We ran r²SCAN on TlMg₇Zn₆Te₇Se₇ [R3, no. 146] and found that its average volume per atom is 28.5 Å³/atom.

When LaIrO3 [Pnma] is calculated with r²SCAN, at 300 K with vibrations, the vibrationally corrected r²SCAN volume at 300 K is 12.85 Å³/atom.

We ran r²SCAN on Ag₁₆Cd₇TcSi₈Te₈Se₂₄ [Cm, no. 8] and found that its maximum local magnetic moment is 3.38 Bohr magnetons, its magnetisation μ0M is 0.00 T and its magnetic energy difference ΔE = E_other − EFM (lowest-energy other order) is -2 meV per magnetic atom.

We ran r²SCAN on the SrMg₂N₂ (011̄1) surface [P3̄m1, no. 164] (remark: on (01−11), O next to Sr, H to N) and found that its r2SCAN energy of H₂O fragments coadsorbed on neighboring sites is -2.21 eV.

We ran r²SCAN+rVV10 on SrLaTe₂ [P4/mmm, no. 123] and found that its average volume per atom is 34.9 Å³/atom.

When RhAsSe [R3̄, no. 148] is calculated with HSE, the calculated energy band gap is 0.65 eV.

We ran r²SCAN on the (100) surface of Li3Nb2WO6 [P-1] (remark: may be polar) and found that its γ_surf is 1.95 J m-2.

When Ge2TeSe [R-3m] is calculated with r²SCAN+rVV10, the G-modulus is 49 GPa and the Young's modulus (Y) is 114 GPa.

We ran r²SCAN+rVV10 on BaBeSi₂S₆ [I4/mcm, no. 140] and found that its E_f is -1.25 eV/atom.

When Bi₃₁MoAs₁₆S₃₁Cl [Pm, no. 6] is calculated with HSE, the calculated energy band gap is 0.43 eV.

We ran r²SCAN on Mg₃Be₄Te₇ [P3m1, no. 156] and found that its mass per unit volume is 4.78 g/cm3, its energy relative to competing phases is 103 meV atom⁻¹ and its cohesion energy is 3.20 eV/atom.

We ran HSE06+D3 on ordered Mg₀.₈Cd₀.₂S [I4/m, no. 87] and found that its average volume per atom is 17.3 Å³/atom.

We ran r²SCAN+U on LiCa₇Mn₈Te₈O₄₈ [P312, no. 149] and found that its E_f is -1.97 eV/atom.

When the YRhGeO₅ (201) surface [Pbam, no. 55] is calculated with r²SCAN, the ionization potential (IP) is 4.97 eV.

We ran GGA-PBEsol on SmPtGe [I4₁md, no. 109] and found that its average volume per atom is 21.1 Å³/atom.

When Y₃Bi₅O₁₂ [I4̄3m, no. 217] is calculated with r²SCAN, the mass per unit volume is 7.53 g/cm3, the energy relative to competing phases is -26 meV atom⁻¹ and the cohesion energy is 5.17 eV/atom.

We ran HSE on Lu₂O₂Te [Pnma, no. 62] and found that its calculated energy band gap is 2.41 eV.

When Ba₂Ni [C2/m, no. 12] is calculated with r²SCAN+rVV10, the total magnetic moment per atom is 0.00 μ_B/atom.

We ran r²SCAN on Ca₃N₂ [C2/m, no. 12] and found that its compression modulus is 60 GPa.

When Ni₁₃Pd₂Al₄Si [P4/m, no. 83] is calculated with r²SCAN, the average volume per atom is 11.3 Å³/atom.

We ran HSE on Cs8(N3)7(OH) [Pmm2] and found that its calculated Eg^SOC is 4.72 eV.

When SnMoO₄F₂ [P1̄, no. 2] is calculated with HSEsol, the average volume per atom is 14.1 Å³/atom.

When AcVO₃ [C2/c, no. 15] is calculated with HSE, the E_f is -3.24 eV/atom.

We ran r²SCAN on Pr₂AlO₃N [I4mm, no. 107] and found that its compression modulus is 188 GPa.

We ran r²SCAN on Zr₅O₄ [I4/m, no. 87] and found that its compression modulus is 195 GPa.

When Al2Cr3N6 [P6322] is calculated with r²SCAN, the calculated energy band gap is 0.38 eV.

We ran r²SCAN on the Os₄ZnGa₆Si (110) surface [P2, no. 3] (remark: may be polar) and found that its γ_surf is 1.75 J m-2.

We ran r²SCAN on HfReSi [P6̄2m, no. 189] and found that its G-modulus is 148 GPa and its Young's modulus (Y) is 365 GPa.

We ran HSE on Fe₂VAl [I4/mmm, no. 139] and found that its calculated smallest direct band-gap energy Eg,dir is 1.15 eV.

When Ni9Cu3Ge4P2 [P-62m] is calculated with r²SCAN, the mass per unit volume is 8.53 g/cm3, the energy relative to competing phases is 104 meV atom⁻¹, the cohesion energy is 4.42 eV/atom and the electronic DOS g(EF) is 0.34 per eV per atom.

We ran r²SCAN on Cu₃MoAsSe₃ [Cmc2₁, no. 36] and found that its E_f is -0.33 eV/atom.

When the Heᵢ defect in Y₅Ni₁₀Cu₂ [Imm2, no. 44] is calculated with r²SCAN (remark: in a cell of 17 atoms), the binding energy for single-He insertion is -0.99 eV and the ΔV on adding one He atom is 2.6 Å^3.